Computed values

We ran rev-vdW-DF2 on the TS geometry for migration of atomic hydrogen into the RuAl(100) surface terminated by Al (the most weakly bound atom of an adsorbed layer of 9.8 H atoms/nm² (7 per cell), with the others left on the surface, between its most stable site up to 2.15 Å deep and that 2.15 to 4.3 Å deep) and found that its maximum displacement d_max of any host atom in response to all H in the supercell is 0.51 angstrom and its host-lattice strain energy per cell due to all H atoms is 1.14 eV.
When gaseous AlCpMe2 (name: (cyclopentadienyl)dimethylaluminium) is calculated with ωB97M-V without VV10//ωB97X-D3(BJ) (remark: not checked against measurements), the electronic contribution to the mean static polarizability is 15.3 Å3.
When the gas-phase ion-pair formation e⁻ + tBuF → CH3CF(CH2)CH3⁺ (rearranged) + H⁻ + e⁻ (parent molecule: tert-butyl fluoride) is calculated with ωB97M-V//ωB97X-D3(BJ) (remark: not checked against measurements), the thermochemical threshold at 0 K is 10.45 eV.
When β-Ga2O3 (C2/m) with 5.56% Cl occupancy of the O sublattice (N_Cl = 3.2×10²¹ cm⁻³) (periodic array of neutral dopants, site beside 3 Ga (1 of them tetrahedral), at the undoped r2SCAN lattice, no spin-orbit coupling) is calculated with HSE06 on r2SCAN geometries (remark: this method missed its lab check), the calculated doping-induced change in the separation of the host-like conduction and valence band edges is -0.301 eV.
We ran optB88-vdW//rev-vdW-DF2 on AlH(CH2CHCH2)(ads) → Al(CH2CHCH2)(ads) + H(ads) on CoAl(110) with mixed Al/Co termination (remark: the same calculation in rev-vdW-DF2 missed its lab check) and found that its activation energy (E_a) relative to the adsorbed reactant state is 0.05 eV.
When the reaction IrH(CO)3* → Ir(CO)3* + H* on Ir(111) is calculated with r2SCAN+rVV10//rev-vdW-DF2 (remark: this method puts whole depositions too far uphill), the ΔE_rxn (species adsorbed separately) is -0.14 eV.
We ran HSE06-D3(BJ)//r2SCAN+rVV10 on the etch step (*Si)2(*SiF)SiF → the surface without it + SiF2(g) (SiF2 leaving, with its neighbour's F; once the site has reacted with 1 F2) on clean Si(100) p(2×2) with asymmetric dimers (surface unit cell of 1.18 nm²) (remark: r2SCAN+rVV10 missed its lab check on desorption; for the first to leave a perfect terrace; its electronic state is in doubt; other bonds change too) and found that its desorption energy of the product molecule is 1.86 eV.
When Gd:ZrO2 in the antipolar Pbca phase, 6.25 cation% Gd, with compensating V_O on 1.56% of O sites (Zr30Gd2O63 SQS supercell, one configuration, matched to the polar phase's (001) plane at -2% biaxial strain, own lowest-energy orientation) is calculated with r2SCAN+rVV10 (remark: not checked against measurements), the energy relative to the polar orthorhombic Pca2_1 film is -39.4 meV per formula unit.
When substitutional tungsten (WGe) in germanium (lowest-energy configuration for each charge state) is calculated with HSE06 hybrid DFT (remark: the spin is unsure), the thermodynamic transition level ε(0/-1) relative to the valence band maximum at a hydrostatic volumetric strain of -1.5% is 0.715 eV and the thermodynamic transition level 0/-1 above the valence band edge for -2% biaxial strain on (001), in the most stable defect orientation is 0.576 eV.
We ran HISS on amorphous indium gallium zinc oxide (In:Ga:Zn = 4:2:3 in atomic ratio) with interstitial hydrogen (model 5 (168 atoms/cell)) (remark: a learned potential made the glass; not checked against measurements) and found that its (+1/-1) transition level below the conduction band minimum (most stable site for each charge state, hydride only for charge -1) is -0.73 eV and its depth of the thermodynamic transition level ε(+1/-1) below the CBM, using the most stable site for each charge is -0.59 eV.
When the reaction Hf(NMe2)4 → C8H23HfN4* + H* (by C-H scission; Hf(NMe2)4 = tetrakis(dimethylamido)hafnium) at a full inhibitor layer of pyrrole (bound by pyrrole → C4H4N* + ½ H2; 4.7 per nm²) on clean W(110) (1.48 nm² surface unit cell) is calculated with optB88-vdW//r2SCAN+rVV10 (remark: not checked against measurements; a product has no bond to the surface, and might desorb), the reaction energy before product desorption, relative to the separated reactants is -0.17 eV.
When Hg segregated at the Σ9 (221)[1-10] symmetric tilt grain boundary in fcc Al (replacing Al at the most open boundary site, coverage of one solute atom per 0.96 nm²) is calculated with r2SCAN meta-GGA (remark: this method missed its lab check), the energy of the segregated solute minus that of the solute on a substitutional site in bulk Al is -0.42 eV.
We ran r2SCAN-D4//ωB97X-D3(BJ) on the gas-phase dissociative ionization e⁻ + GeMeCl2 → GeCl2⁺ + CH3 + 2 e⁻ (remark: not checked against measurements) and found that its thermochemical threshold at 0 K is 11.23 eV.
We ran CCSD(T)//PBE0-D3(BJ) on the gas-phase reaction Zr(NHEt)(NMe2)3 → ZrH(NMe2)3 + HN=CHMe (remark: not checked against measurements) and found that its reaction enthalpy at 298 K is 177.8 kJ/mol.
We ran HSE06 hybrid DFT on interstitial Al in HfZrO4 (space group P21) (an ordered alloy) (remark: a lower state may be missing; a charge may not be stable; the host's gap may be too narrow; this method missed its lab check) and found that its (+3/+2) defect level above the top of the valence band is 4.50 eV, its (+3/+2) defect level below the bottom of the conduction band is 1.25 eV, its (+2/+1) defect level above the top of the valence band is 4.65 eV, its (+2/+1) defect level below the bottom of the conduction band is 1.10 eV, its (+1/0) defect level above the top of the valence band is 4.82 eV and its (+1/0) defect level below the bottom of the conduction band is 0.93 eV.
When an isolated pair of neutral He and Zn atoms (lowest electronic state found, relative to the separate atoms) is calculated with scalar-relativistic ωB97M-V (remark: not checked against measurements), the pair potential V(r) at r = 0.6 Å is 79.89 eV, the pair potential V(r) at r = 0.7 Å is 49.10 eV, the pair potential V(r) at r = 0.8 Å is 30.60 eV, the pair potential V(r) at r = 0.9 Å is 19.40 eV, the pair potential V(r) at r = 1 Å is 12.61 eV and the pair potential V(r) at r = 1.1 Å is 8.450 eV.
When the reaction [CHO2]* + Mo(CO)6 → [CHO2]Mo(CO)5* + CO at a full inhibitor layer of HCOOH (bound by HCOOH + OH* → CHO2* + H2O; 4.5 per nm²) on amorphous Al2O3 with 7.2 OH/nm² (at a gas pressure of 10 Pa, in a 1.11 nm² simulation cell) is calculated with transition-state theory on HSE06-D3(BJ)//r2SCAN+rVV10 (remark: not checked against measurements; one patch of a glass that a learned potential made; the slab has a lower form; with estimated vibrations), the Arrhenius activation energy at 250 °C, relative to the adsorbed state is 1.36 eV, the log10(k/s⁻¹) from the adsorbed state at 250 °C is -0.4, the decadic logarithm of the reverse reaction rate constant, k in s⁻¹, at 250 °C is 6.6 and the base-10 logarithm of the reactive sticking coefficient, 250 °C is -11.7.
When SiMe4 adsorbed on bare TiN(100) (associative (non-dissociative) adsorption at 0.86 nm⁻²) is calculated with r2SCAN+rVV10, the net Bader charge of the adsorbate is -0.06 e and the change in surface work function due to the adsorbate is -0.23 eV.
When gaseous SnMe(OMe)3⁻ (doublet, anion of: trimethoxo(methyl)tin) is calculated with ωB97X-D3(BJ), the Sn(center)–C(ligand) distance is 2.156 angstrom, the length of the shortest bond between central Sn and ligand O is 2.033 angstrom, the maximum centre-to-ligand Sn–O distance is 2.118 angstrom, the narrowest C–Sn–O angle is 93 degrees, the maximum C-Sn-O angle is 105 degrees and the minimum O-Sn-O angle is 92 degrees.
When an O atom (bonded to 2 In and 1 Ga; 3.06 Å from the defect) at interstitial H (charge -1; as a hydroxyl; nearest metals Ga at 2.4 Å, In at 2.5 Å, Ga at 3.0 Å, In at 3.3 Å and Ga at 3.3 Å) in a-In–Ga–Zn–O with cation ratio In:Ga:Zn = 1:2:1 is calculated with LAK on r2SCAN geometries (remark: such values missed their lab check; a learned potential made the glass; metals trap two of the electrons, and in HSE06 such forms are almost never as stable as charge +1; includes a lasting rearrangement of the glass), the ¹⁷O NMR quadrupolar coupling parameter C_Q is 4.36 MHz.
We ran RPBE//rev-vdW-DF2 on an adlayer of Cp on Si-terminated hexagonal MoSi2(10-11) (1.78 nm² surface supercell) (remark: not checked against measurements; the surface itself rearranges) and found that its average formation energy per adsorbed species at 2.2 per square nanometre, relative to CH4 and H2 in the gas phase is 7.05 eV, its average formation energy per adsorbed species at 2.8 per square nanometre, relative to CH4 and H2 in the gas phase is 7.12 eV, its average formation energy per adsorbed species at 3.4 per square nanometre, relative to CH4 and H2 in the gas phase is 7.12 eV, its average formation energy per adsorbed species at 3.9 per square nanometre, relative to CH4 and H2 in the gas phase is 7.23 eV, its average formation energy per adsorbed species at 4.5 per square nanometre, relative to CH4 and H2 in the gas phase is 7.41 eV and its average formation energy per adsorbed species at 5.6 per square nanometre, relative to CH4 and H2 in the gas phase is 7.98 eV.
We ran PBE0-D3(BJ)//ωB97X-D3(BJ) on gaseous Mo(CO)2(N2) (name: dicarbonyl(dinitrogen)molybdenum) (remark: not checked against measurements) and found that its electron affinity (vertical) is 1.15 eV, its adiabatic electron affinity E_ea is 1.21 eV and its anion VDE is 1.23 eV.
We ran HSE06 hybrid DFT on La on Si's site in zinc-blende GeSi (space group F-43m) (with the pure elements as reservoirs) (remark: not converged with the cell's size; a hybrid suits this metal reservoir poorly; not checked against measurements) and found that its formation energy in the +1 charge state with the Fermi level at the valence band maximum is 1.63 eV and its formation energy in the 0 charge state with the Fermi level at the valence band maximum is 2.10 eV.
We ran HSE06 on r2SCAN geometries on a Zn atom (bonded to 4 O; 3.41 Å from the defect) at an O vacancy holding two H (charge +2; as one H on metal and a hydroxyl; the missing O was bonded to 2 In and 2 Zn; nearest metals Zn at 1.8 Å, Zn at 2.3 Å, In at 2.5 Å, In at 2.6 Å and Zn at 2.8 Å) in amorphous In-Zn oxide (In:Zn = 1:3) (remark: such values missed their lab check; a learned potential made the glass) and found that its zinc-67 quadrupolar coupling C_Q is 36.0 MHz.